DFT results

## Al2O3, recoiling Al atom, corundum structure, bonded to 6 O, 190-atom cell at 0 K, kicked along [1 -0.1 -0.9 0.02], 42° from pointing at a bonded neighbour, on a line that passes 0.5 Å from the Al atom 2.8 Å ahead, one trajectory after a recoil of 88.7 eV
r2SCAN molecular dynamics results
time of the highest potential energy: 53.4 fs
distance of the struck atom from its site (at the highest potential energy): 2.90 Å
closest Al-Al approach in the cell: 1.15 Å
closest Al-O approach in the cell: 1.14 Å
closest O-O approach in the cell: 1.60 Å